RbK2OBr (P4/mmm)
functional: r2SCAN+rVV10 shifted to the HSE06 gap
n(E ⊥ c) at 589 nm: 1.77
c-axis refractive index at 589 nm: 1.74

Tl4PbTe3 (I4/mcm)
functional: r2SCAN+rVV10 shifted to the HSE06 gap
n(E ⊥ c) at 589 nm: 5.83
c-axis refractive index at 589 nm: 6.08